Calculated properties

With r2SCAN molecular dynamics, we obtain for one impact of a neutral 25 eV Ar atom on fluorinated m-HfO2(-111) (18.3 F/nm²) (incident along the normal, on a line that passes 1.88 Å from F 1.8 Å above the top and 1.18 Å from F 1.2 Å above the top, slab at 0 K) (remark: not checked against measurements; one trajectory, not a mean) a θ_out of reflected Ar w.r.t. the surface normal of 16 deg and a lab-frame scattering angle of reflected Ar w.r.t. its incident direction of 164 deg.